First-principles data

Nb<sub>3</sub>B<sub>4</sub> (space group Immm), relaxed using the r2SCAN functional, a the shortest axis and c the longest by DFT-PBEsol → G/A (ballistic) across (001) 0.630 ×10¹⁵ S/m², G/A (ballistic) across (100) 0.824 ×10¹⁵ S/m², G/A (ballistic) across (010) 0.733 ×10¹⁵ S/m², G/A (ballistic) across (110) 0.739 ×10¹⁵ S/m², G/A (ballistic) across (101) 0.816 ×10¹⁵ S/m², G/A (ballistic) across (011) 0.729 ×10¹⁵ S/m²
SiO2 on the polar faces of 4H-SiC, added C atom (bonded to 1 C at 1.42 Å and 3 Si at 1.80 to 1.94 Å; 3.1 Å into the 4H-SiC from the interface at the Si face (0001) of 4H-SiC) at interstitial C (charge -1; spin moment 1 μB; 3.1 Å into the 4H-SiC from the interface at the Si face (0001) of 4H-SiC) in a stack by r2SCAN ΔSCF on HSE06 geometries (remark: atoms' shifts narrowly missed their lab check; one small model of the interface; the mean of any spin-split line) → C 1s core-level shift relative to the mean binding energy inside defect-free 4H-SiC -1.21 eV
charge-compensated La/Si co-doped polar orthorhombic Hf<sub>0.5</sub>Zr<sub>0.5</sub>O<sub>2</sub> (Pca2_1) with La on 12.5% and Si on 6.25% of cation sites and vacancies on 3.12% of O sites, fully relaxed Hf<sub>13</sub>Zr<sub>13</sub>La<sub>4</sub>Si<sub>2</sub>O<sub>62</sub> supercell, one special quasi-random structure by DFT-r2SCAN (remark: not checked against measurements) → cell parameter a 5.365 angstrom, unit-cell parameter b 5.127 angstrom, lattice constant c 5.143 angstrom
Si dangling bond with three Si back-bonds in the near-interface region of Si(001) covered by SiO<sub>2</sub>, model 3, 0.8 Å into the Si from interface 2, total charge +1, reaction: Si-H + H in a bond of the channel → bare Si + H2 by DFT-r2SCAN (remark: one path at one site in one model; the H2 is bound to the site; the reactants have a lower arrangement; the same calculation in HSE06 missed its lab check) → E<sub>TS</sub> − E<sub>IS</sub> 0.83 eV, E<sub>FS</sub> − E<sub>IS</sub> 0.51 eV
Si(100) (2×1) reconstructed surface with every dimer atom capped by one H, reaction Mo(MeCp)(CO)2(NO) → MoC8H7NO3* (in which the surface's Si-Si bond parts; Mo(MeCp)(CO)2(NO) = dicarbonyl(methylcyclopentadienyl)(nitrosyl)molybdenum), slab cell with a surface area of 1.18 nm² by HSE06-D3(BJ)//r2SCAN+rVV10 (remark: r2SCAN+rVV10 missed its lab check on barriers; a higher saddle may lie on the way) → activation barrier from the adsorbed state 2.66 eV, saddle-point energy relative to the isolated reactants 1.96 eV
aqueous oxidation of the Si-As bond of SiH2(OH)-AsH2 (a cluster model of arsenic-doped silicon) by H2O2, 3 extra explicit H2O, [etchant] = 1 M, multistep oxidation pathway by ωB97M-V/SMD//B3LYP-D4 (remark: this method missed its lab check; in ωB97M-V/SMD it lies below a neighboring minimum, so is no barrier from that side) → ΔG at 25 °C from the separated reactants to the first transition state (Si–O bond formation with hydrogen transfer) 67.7 kJ/mol
bare W(110) surface, reaction [C11H19O2]* + HfCl4 → Cl* + [C11H19O2]HfCl3* at a full inhibitor layer of 2,2,6,6-tetramethyl-3,5-heptanedione (enol) (bound by Hthd → C11H19O2* + ½ H2; 1.3 per nm²), slab cell with a surface area of 1.48 nm² by r2SCAN+rVV10 (remark: not checked against measurements; from a constrained structure, not a true saddle; the top may be a constrained point on the way into the layer) → saddle-point energy relative to the isolated reactants 0.19 eV
cadmium-doped wurtzite ZnO (50% of cation sites), fully relaxed Zn<sub>24</sub>Cd<sub>24</sub>O<sub>48</sub> supercell, one special quasi-random structure by DFT-r2SCAN (remark: not checked against measurements; the gap is narrow, which makes responses unsure) → stiffened longitudinal acoustic velocity along c 5.22 km s⁻¹
gas-phase dissociation PCl2(OiPr)⁺ → PCl2 + OiPr⁺ (rearranged) by ωB97M-V//ωB97X-D3(BJ) (remark: not checked against measurements) → ΔE of dissociation at 0 K 0.31 eV
F interstitial in low-density amorphous InGaZnO<sub>4</sub> (5.53 g/cm³), defect charge -1, fluoride anion with Ga–F and In–F bonds of 2.00 and 2.20 Å, respectively by DFT-r2SCAN (remark: a learned potential made the glass) → ω<sub>max</sub> of the defect (harmonic, host fixed) 354 cm-1, net Bader charge of that fluorine atom -0.81 e
gas-phase reaction PbMe → Pb + Me by a collision-limit estimate on r2SCAN-D4//PBE0-D3(BJ) (remark: not checked against measurements; spin-orbit coupling is treated only roughly) → log10 of an upper bound on the high-pressure rate constant in s⁻¹ at 200 °C 0.8, log10 of an upper bound on the high-pressure rate constant in s⁻¹ at 300 °C 3.3, log10 of an upper bound on the high-pressure rate constant in s⁻¹ at 400 °C 5.0
CoH(PF<sub>3</sub>)<sub>3</sub> adsorbed on the (100) face of CoSi terminated by both cobalt and silicon and already bearing 15.4 silicon adatoms per square nanometer, lateral cell area: 1.56 nm² by rev-vdW-DF2 (remark: the layer is metastable) → Bader charge on the adsorbate (net) -0.45 e, ΔΦ<sub>ads</sub> 0.20 eV, largest harmonic frequency of the adsorbed species 1394 cm-1
CuAl2 (space group I4/mcm), Mo-O pair (Mo on Al's site and interstitial O), θ phase structure, 96-site supercell by RPBE on rescaled r2SCAN geometries (remark: not checked against measurements; the interaction reaches far, so further shells and periodic images may matter; only an order of magnitude, with no vibrational entropy) → base-10 logarithm of the mass-action constant for pair formation at 100 °C (dilute solution, concentrations per host atom) 3.7, base-10 logarithm of the mass-action constant for pair formation at 400 °C (dilute solution, concentrations per host atom) 2.4
bare Cu(111) surface, inhibitor layer of diethyl sulfide (bound by Et2S → C4H9S* + ½ H2), slab cell with a surface area of 1.48 nm² by RPBE//r2SCAN+rVV10 (remark: r2SCAN+rVV10 missed its lab check on layers' densities and losses) → incremental reaction energy per molecule from 0 to 0.7 molecules per nm² 1.20 eV, incremental reaction energy per molecule from 0.7 to 1.3 molecules per nm² 1.08 eV, incremental reaction energy per molecule from 1.3 to 2 molecules per nm² 1.52 eV
baddeleyite-type HfO<sub>2</sub>, substitutional selenium impurity at the oxygen site (SeO), 3-fold Hf-coordinated O site, mean distance 2.08 Å, total magnetic moment 1 μB for q = +1 and 0 μB for q = 0 by HISS (remark: it has rearranged away from the named sites; one charge is never the lowest (negative U); the host also self-traps holes; such values missed their lab check) → photoluminescence linewidth at 0 K for recombination of a valence-band hole with the defect in charge state 0 0.47 eV
gaseous SnMeBr2, name: dibromo(methyl)tin by ωB97M-V//ωB97X-D3(BJ) → ΔE for cation relaxation from the neutral equilibrium structure -0.95 eV, E(anion//anion) − E(anion//neutral) -0.69 eV